DFT results

| Compound | Symmetry | Case | Theory | Remark | Result |
|---|---|---|---|---|---|
| cuprite cuprous oxide | - | phosphorus-for-oxygen substitution, sublattice concentration 1/8 | DFT-PBE | doubtful | net spin moment of the cell 0.099 μB; largest spin moment on one atom 0.006 μB |
| (010)-oriented orthorhombic Co1 Ni1 Si2 surface | Pmc2_1 | 17.2 Å thick film | DFT-r2SCAN | - | surface energy 3.25 J/m2 |